Calculated properties

compound  space group  functional  result
TiW2CrN2  #99  DFT (PBEsol)  stiffness matrix element C33 567.4 GPa; stiffness matrix element C44 148.8 GPa; Poisson's ratio (Voigt–Reuss–Hill average) 0.269; polycrystalline longitudinal sound velocity 6.739 km s⁻¹; transverse wave speed cT in a polycrystalline solid 3.791 km s⁻¹; θD from elastic constants 565.4 K
Ti3Co2Au3  #189  DFT (PBEsol)  stiffness matrix element C33 225.6 GPa; stiffness matrix element C44 63.52 GPa; Poisson's ratio (Voigt–Reuss–Hill average) 0.328; polycrystalline longitudinal sound velocity 4.766 km s⁻¹; transverse wave speed cT in a polycrystalline solid 2.410 km s⁻¹; θD from elastic constants 329.1 K
ZrTa3Al2C2  #156  DFT (PBEsol)  stiffness matrix element C33 314.9 GPa; stiffness matrix element C44 144.0 GPa; Poisson's ratio (Voigt–Reuss–Hill average) 0.228; polycrystalline longitudinal sound velocity 5.908 km s⁻¹; transverse wave speed cT in a polycrystalline solid 3.506 km s⁻¹; θD from elastic constants 471.6 K
BaMgAu  P-62m  DFT (PBEsol)  stiffness matrix element C33 64.09 GPa; stiffness matrix element C44 22.36 GPa; Poisson's ratio (Voigt–Reuss–Hill average) 0.355; polycrystalline longitudinal sound velocity 2.760 km s⁻¹; transverse wave speed cT in a polycrystalline solid 1.308 km s⁻¹; θD from elastic constants 144.2 K
Ti8Ta  #139  DFT (PBEsol)  stiffness matrix element C33 136.5 GPa; stiffness matrix element C44 63.80 GPa; Poisson's ratio (Voigt–Reuss–Hill average) 0.387; polycrystalline longitudinal sound velocity 5.149 km s⁻¹; transverse wave speed cT in a polycrystalline solid 2.214 km s⁻¹; θD from elastic constants 290.8 K
BeAg2SnTe4  #121  DFT (PBEsol)  stiffness matrix element C33 66.86 GPa; stiffness matrix element C44 22.54 GPa; Poisson's ratio (Voigt–Reuss–Hill average) 0.353; polycrystalline longitudinal sound velocity 3.406 km s⁻¹; transverse wave speed cT in a polycrystalline solid 1.621 km s⁻¹; θD from elastic constants 176.0 K
Sc4NiCu2Ga  #166  DFT (PBEsol)  stiffness matrix element C33 182.7 GPa; stiffness matrix element C44 42.56 GPa; Poisson's ratio (Voigt–Reuss–Hill average) 0.311; polycrystalline longitudinal sound velocity 5.393 km s⁻¹; transverse wave speed cT in a polycrystalline solid 2.825 km s⁻¹; θD from elastic constants 368.8 K
Zr9Mo4O3  #194  HSE06 hybrid DFT  stiffness matrix element C33 319.5 GPa; stiffness matrix element C44 75.67 GPa; Poisson's ratio (Voigt–Reuss–Hill average) 0.299
Sb4TeSe3Br4  #156  rVV10  stiffness matrix element C33 32.29 GPa; stiffness matrix element C44 12.23 GPa; ω_max(Γ) of the simulation cell 194.6 cm^-1; SbTeBr–SbSeBr mixing energy (P3m1 endmembers as reference) 2.836 meV/atom; Poisson's ratio (Voigt–Reuss–Hill average) 0.283
TaNbN2  P3m1  DFT (PBEsol)  stiffness matrix element C33 673.3 GPa; stiffness matrix element C44 220.1 GPa; Poisson's ratio (Voigt–Reuss–Hill average) 0.241
Ni2AgIn2  #164  DFT (PBEsol)  stiffness matrix element C33 216.4 GPa; stiffness matrix element C44 33.49 GPa; Poisson's ratio (Voigt–Reuss–Hill average) 0.354; polycrystalline longitudinal sound velocity 4.257 km s⁻¹; transverse wave speed cT in a polycrystalline solid 2.022 km s⁻¹; θD from elastic constants 265.0 K
MoRu4Al3  I4/mmm  DFT (PBEsol)  stiffness matrix element C33 407.4 GPa; stiffness matrix element C44 110.6 GPa; Poisson's ratio (Voigt–Reuss–Hill average) 0.291; polycrystalline longitudinal sound velocity 6.727 km s⁻¹; transverse wave speed cT in a polycrystalline solid 3.652 km s⁻¹; θD from elastic constants 509.4 K
Rb2KCu3P2  #166  DFT (PBEsol)  stiffness matrix element C33 54.03 GPa; stiffness matrix element C44 11.69 GPa; ω_max(Γ) of the simulation cell 369.0 cm^-1; Poisson's ratio (Voigt–Reuss–Hill average) 0.345; polycrystalline longitudinal sound velocity 3.188 km s⁻¹; transverse wave speed cT in a polycrystalline solid 1.552 km s⁻¹
VW3B8  #191  DFT (PBEsol)  stiffness matrix element C33 427.5 GPa; stiffness matrix element C44 162.9 GPa; ω_max(Γ) of the simulation cell 886.4 cm^-1; VB2–WB2 mixing energy (P6/mmm endmembers as reference) -1.394 meV/atom; Poisson's ratio (Voigt–Reuss–Hill average) 0.283; polycrystalline longitudinal sound velocity 7.017 km s⁻¹
ScTi2Ir9  #123  DFT (PBEsol)  stiffness matrix element C33 439.6 GPa; stiffness matrix element C44 225.4 GPa; Poisson's ratio (Voigt–Reuss–Hill average) 0.272
IrCoGe4  #123  DFT (PBEsol)  stiffness matrix element C33 206.0 GPa; stiffness matrix element C44 38.48 GPa; Poisson's ratio (Voigt–Reuss–Hill average) 0.386; polycrystalline longitudinal sound velocity 4.543 km s⁻¹; transverse wave speed cT in a polycrystalline solid 1.955 km s⁻¹; θD from elastic constants 261.8 K
Ge3SeTe2  P3m1  DFT (PBEsol)  stiffness matrix element C33 59.66 GPa; stiffness matrix element C44 41.13 GPa; Poisson's ratio (Voigt–Reuss–Hill average) 0.214; polycrystalline longitudinal sound velocity 3.850 km s⁻¹; transverse wave speed cT in a polycrystalline solid 2.321 km s⁻¹; θD from elastic constants 263.0 K
ordered Rb0.8K0.2H  #166  DFT (PBEsol)  stiffness matrix element C33 23.61 GPa; stiffness matrix element C44 10.67 GPa; Poisson's ratio (Voigt–Reuss–Hill average) 0.205; polycrystalline longitudinal sound velocity 3.151 km s⁻¹; transverse wave speed cT in a polycrystalline solid 1.919 km s⁻¹; θD from elastic constants 215.2 K
Na2GaBO4  #82  DFT (PBEsol)  stiffness matrix element C33 101.9 GPa; stiffness matrix element C44 76.85 GPa; ω_max(Γ) of the simulation cell 855.8 cm^-1; Poisson's ratio (Voigt–Reuss–Hill average) 0.294; polycrystalline longitudinal sound velocity 6.725 km s⁻¹; transverse wave speed cT in a polycrystalline solid 3.631 km s⁻¹
AgZnAsO4  #82  DFT (PBEsol)  stiffness matrix element C33 42.07 GPa; stiffness matrix element C44 20.68 GPa; Poisson's ratio (Voigt–Reuss–Hill average) 0.351; polycrystalline longitudinal sound velocity 3.667 km s⁻¹; transverse wave speed cT in a polycrystalline solid 1.757 km s⁻¹; θD from elastic constants 241.2 K
Hf6VCN6  #139  DFT (PBEsol)  stiffness matrix element C33 530.1 GPa; stiffness matrix element C44 128.2 GPa; Poisson's ratio (Voigt–Reuss–Hill average) 0.247
BaAgGa3  #107  DFT (PBEsol)  stiffness matrix element C33 85.88 GPa; stiffness matrix element C44 36.65 GPa; Poisson's ratio (Voigt–Reuss–Hill average) 0.289; polycrystalline longitudinal sound velocity 3.728 km s⁻¹; transverse wave speed cT in a polycrystalline solid 2.031 km s⁻¹; θD from elastic constants 239.8 K
In6GaP3As4  #160  DFT (PBEsol)  stiffness matrix element C33 116.8 GPa; stiffness matrix element C44 26.39 GPa; Poisson's ratio (Voigt–Reuss–Hill average) 0.290; theoretical Vickers hardness (Hv, empirical model) 4.524 GPa
HfRh2Al5  I4/mmm  DFT (PBEsol)  stiffness matrix element C33 210.8 GPa; stiffness matrix element C44 94.99 GPa; Poisson's ratio (Voigt–Reuss–Hill average) 0.239; polycrystalline longitudinal sound velocity 5.932 km s⁻¹; transverse wave speed cT in a polycrystalline solid 3.474 km s⁻¹; θD from elastic constants 463.1 K
HfZrTiSiO8  #82  DFT (PBEsol)  stiffness matrix element C33 343.7 GPa; stiffness matrix element C44 24.31 GPa; ω_max(Γ) of the simulation cell 850.6 cm^-1; HfZrTi2O8–HfZrSi2O8 mixing energy (I-4 endmembers as reference) -5.761 meV/atom; Poisson's ratio (Voigt–Reuss–Hill average) 0.413; polycrystalline longitudinal sound velocity 6.703 km s⁻¹
Nb4AlSiC2  #187  DFT (PBEsol)  stiffness matrix element C33 303.5 GPa; stiffness matrix element C44 169.2 GPa; Poisson's ratio (Voigt–Reuss–Hill average) 0.260; polycrystalline longitudinal sound velocity 7.223 km s⁻¹; transverse wave speed cT in a polycrystalline solid 4.114 km s⁻¹; θD from elastic constants 565.1 K
BaPd3Ga4  #123  DFT-LDA  stiffness matrix element C33 133.0 GPa; stiffness matrix element C44 29.32 GPa; Poisson's ratio (Voigt–Reuss–Hill average) 0.404
MgHgZn2Te4  #82  r2SCAN meta-GGA  stiffness matrix element C33 57.64 GPa; stiffness matrix element C44 25.19 GPa; Poisson's ratio (Voigt–Reuss–Hill average) 0.316; polycrystalline longitudinal sound velocity 3.457 km s⁻¹; transverse wave speed cT in a polycrystalline solid 1.794 km s⁻¹; θD from elastic constants 189.4 K
PbSn4STe4  #139  DFT (PBEsol)  stiffness matrix element C33 129.4 GPa; stiffness matrix element C44 13.71 GPa; Poisson's ratio (Voigt–Reuss–Hill average) 0.260
ScRu4Sn3  #139  DFT (PBEsol)  stiffness matrix element C33 335.4 GPa; stiffness matrix element C44 99.23 GPa; Poisson's ratio (Voigt–Reuss–Hill average) 0.278; polycrystalline longitudinal sound velocity 5.637 km s⁻¹; transverse wave speed cT in a polycrystalline solid 3.124 km s⁻¹; θD from elastic constants 411.1 K
Zr2TiVC4  #160  DFT (PBEsol)  stiffness matrix element C33 482.5 GPa; stiffness matrix element C44 194.7 GPa; Poisson's ratio (Voigt–Reuss–Hill average) 0.217; polycrystalline longitudinal sound velocity 8.950 km s⁻¹; transverse wave speed cT in a polycrystalline solid 5.378 km s⁻¹; θD from elastic constants 796.7 K
Al2PbBr6  #146  r²SCAN+D3(BJ)  stiffness matrix element C33 19.18 GPa; stiffness matrix element C44 3.35 GPa; Poisson's ratio (Voigt–Reuss–Hill average) 0.281